Computed values

compound  theory  shortest bond from adsorbate Ni to surface Al [Å]  shortest bond from adsorbate Ni to surface Ni [Å]  shortest bond from adsorbate Cl to surface Al [Å]  Ni-Cl bond length within the adsorbate [Å]
NiCl2 adsorbed on Al-terminated NiAl(100)  rev-vdW-DF2  2.37  2.74  2.27  2.36